crystal, case, functional, remark, result
a-SiO2 with a surface OH coverage of 4.1 per nm², "MoO2Cl2 adsorbed on a full inhibitor layer of butylphosphonic acid (bound by BuPO3H2 + OH* → PC4H10O3* + H2O; 3.4 per nm²), 1.45 nm² supercell, gas pressure 10 Pa", transition-state theory on rev-vdW-DF2//r²SCAN+rVV10, not checked against measurements; one patch of a glass that a learned potential made; the slab has a lower form; with estimated vibrations, "log10 θeq of the intact molecule at 400 °C, neglecting reactions -8.8"
amorphous Si3N4 with 4.3×10¹⁴ cm⁻² NH2 and 4.3×10¹⁴ cm⁻² NH, "tricarbonyl(cycloheptatriene)molybdenum adsorbed, 1.16 nm² supercell, gas pressure 10 Pa", transition-state theory on ωB97M-V//r²SCAN+rVV10, not checked against measurements; one patch of a glass that a learned potential made; the slab has a lower form, "log10 θeq of the intact molecule at 250 °C, neglecting reactions -5.4"
a-Al2O3 with a surface OH coverage of 7.2 per nm², "Mo(CO)6 adsorbed on a full inhibitor layer of pyridine (bound by pyridine → pyridine*; 0.9 per nm²), 1.11 nm² supercell, gas pressure 10 Pa", transition-state theory on r²SCAN+rVV10, not checked against measurements; one patch of a glass that a learned potential made; the slab has a lower form; with estimated vibrations, "log10 θeq of the intact molecule at 250 °C, neglecting reactions -4.8"
amorphous TiO2 with 4.1 OH per nm², "H2 adsorbed on a full inhibitor layer of acetic acid (bound by AcOH + OH* → C2H3O2* + H2O; 4.1 per nm²), 1.46 nm² cell, gas at 10 Pa", transition-state theory on HSE06-D3(BJ)//r²SCAN+rVV10, r2SCAN+rVV10 missed its lab check on layers' densities and losses; one patch of a glass that a learned potential made, "log10 θeq of the intact molecule at 250 °C, neglecting reactions -7.7"
bare Ru(0001), "H2O adsorbed on a full inhibitor layer of hexanethiol (bound by HexSH → C6H13S* + ½ H2; 5.7 per nm²), 1.57 nm² cell, gas at 10 Pa", transition-state theory on rev-vdW-DF2//r²SCAN+rVV10, r2SCAN+rVV10 missed its lab check on layers' densities and losses, "log10 θeq of the intact molecule at 250 °C, neglecting reactions -9.4"
clean Cu(111), "(cyclopentadienyl)tris(dimethylamido)hafnium adsorbed on a full inhibitor layer of pyridine (bound by pyridine → C5H4N* + ½ H2; 4.7 per nm²), less one molecule per cell,, 1.48 nm² supercell, gas pressure 10 Pa", transition-state theory on r²SCAN+rVV10, not checked against measurements; with estimated vibrations, "log10 θeq of the intact molecule at 250 °C, neglecting reactions -7.2"
"amorphous HfO2 with 6.7 OH per nm², carrying the product of O-H* + MoO2Cl2 → O-MoO2Cl* + HCl", "H2 adsorbed, 1.19 nm² cell, gas at 10 Pa", transition-state theory on optB88-vdW//r²SCAN+rVV10, not checked against measurements; one patch of a glass that a learned potential made, "log10 θeq of the intact molecule at 250 °C, neglecting reactions -7.2"
clean Mo(110), "HfCl4 adsorbed on a full inhibitor layer of acetylacetone (enol) (bound by Hacac → C5H7O2* + ½ H2; 3.3 per nm²), less one molecule per cell,, 1.54 nm² supercell, gas pressure 10 Pa", transition-state theory on optB88-vdW//r²SCAN+rVV10, not checked against measurements; with estimated vibrations, "log10 θeq of the intact molecule at 250 °C, neglecting reactions -0.5"
bare W(110), "tetrakis(dimethylamido)hafnium adsorbed on a full inhibitor layer of trichloro(propyl)silane (bound by Si(nPr)Cl3 → SiC3H7* + 3 Cl*; 1.3 per nm²), 1.48 nm² cell, gas at 10 Pa", transition-state theory on rev-vdW-DF2//r²SCAN+rVV10, "not checked against measurements; the inhibitors move aside, over an unknown barrier; with estimated vibrations", "log10 θeq of the intact molecule at 250 °C, neglecting reactions -7.7"
bare TiN(100), "RuO4 adsorbed on a full inhibitor layer of ethanol (bound by EtOH → C2H5O* + ½ H2; 6.7 per nm²), less one molecule per cell,, 1.78 nm² cell, gas at 10 Pa", transition-state theory on rev-vdW-DF2//r²SCAN+rVV10, not checked against measurements; with estimated vibrations, "log10 θeq of the intact molecule at 250 °C, neglecting reactions 0.0"
"Si(100)-2×1:H, with a single H on every dimer atom", "MoO2Br2 adsorbed, 1.18 nm² supercell, gas pressure 10 Pa", transition-state theory on rev-vdW-DF2//r²SCAN+rVV10, not checked against measurements, "log10 θeq of the intact molecule at 250 °C, neglecting reactions -9.9"